antiperovskite HgMn$_3$N was studied in DFT (r2SCAN), where its lead of the lowest order, collinear or not, over parallel spins equals 66 meV per magnetic atom.

MoNbSr$_2$O$_6$ (P2$_1$/c, monoclinic) was studied in DFT (r2SCAN), where its lead of the lowest order, collinear or not, over parallel spins equals 154 meV per magnetic atom.

Fe$_3$Mn$_6$Se$_{10}$ (C222, orthorhombic) was studied in DFT (r2SCAN), where its lead of the lowest order, collinear or not, over parallel spins equals 218 meV per magnetic atom.

Within DFT (r2SCAN), V$_2$Fe$_3$O$_8$ (C2/m, monoclinic) is found to have a lead of the lowest order, collinear or not, over parallel spins of 0.0 meV per magnetic atom.

Mn$_2$Th (Fd$\bar{3}$m, cubic) was studied in DFT (r2SCAN), where its lead of the lowest order, collinear or not, over parallel spins equals 165 meV per magnetic atom.